aluminium arsenate (C222_1) (biaxially strained by -3% in the (001) plane, cell otherwise fixed) was studied in LDA, where its CBM effective mass equals 0.59 m0. Within mBEEF, YNbIr2Sb2 (Pmn21) is found to have a CBM effective mass of 0.68 m0. Ba2SrLu4O9 (R32) (under 10 GPa) was studied in GGA-PBEsol, where its CBM effective mass equals 0.51 m0. Li2CdSTe (P3m1) (+4.5% equibiaxial strain in (0001)) was studied in r²SCAN+SOC, where its CBM effective mass equals 0.17 m0. C10H4Br4N2 (Cc) was studied in r²SCAN+D3(BJ), where its CBM effective mass equals 3.37 m0. KHSe (P21/m) was studied in BEEF-vdW (remark: doubtful: it relaxed to a cell whose proportions differ from the given one's by over 8%), where its CBM effective mass equals 0.37 m0. Within HSE06+D3(BJ), AgSbS16F6 (C2/c) (remark: doubtful) is found to have a CBM effective mass of 1.86 m0. RbMgAuTe2 (I-4m2) was studied in HSE, where its CBM effective mass equals 0.16 m0. Within HLE17, Mg2ZrSiO6 (R3) is found to have a CBM effective mass of 2.05 m0. ordered Ga0.5Al0.5As0.75Sb0.25 (P3m1) was studied in rSCAN, where its CBM effective mass equals 0.09 m0. WInO4 (P-3m1) was studied in r²SCAN, where its CBM effective mass equals 2.12 m0. ordered Sn0.5Ge0.5O2 (I4_1/amd) was studied in r²SCAN, where its CBM effective mass equals 0.20 m0. Within MGGAC, IrC6N6H3 (P-31m) (remark: doubtful) is found to have a CBM effective mass of 1.21 m0. Within rVV10, C2H6N4Se2 (P2_1/c) (+0.5% equibiaxial strain in (001)) (remark: doubtful: the cell may not be fully relaxed) is found to have a CBM effective mass of 2.96 m0. Within mBJ, In4Si3GeO14 (R-3m) is found to have a CBM effective mass of 0.36 m0. SrPbZr3O8 (Cm) was studied in LDA (remark: doubtful), where its CBM effective mass equals 1.51 m0. Within LDA, potassium hexaiodotellurate(IV) (I4/m) is found to have a CBM effective mass of 0.55 m0. Within TASK, CAuClSe (Cmcm) (-1% equibiaxial strain in (010)) is found to have a CBM effective mass of 0.99 m0. Within LDA, YSc2Al3N6 (Cm) is found to have a CBM effective mass of 0.33 m0. ordered AgIn0.5Ga0.5O2 (P-3m1) was studied in LDA, where its CBM effective mass equals 0.30 m0. Within TASK, C9H8BrNS (P-1) (remark: doubtful) is found to have a CBM effective mass of 3.42 m0. delafossite copper(I) aluminate (R-3m) ([0001] axis strained uniaxially by +2%) was studied in r²SCAN, where its CBM effective mass equals 0.68 m0. Within LDA, C2H8ClNOGe (P-1) (under 3 GPa) is found to have a CBM effective mass of 1.13 m0. Within WC, CdCr2TiO6 (R3) (remark: doubtful) is found to have a CBM effective mass of 2.12 m0.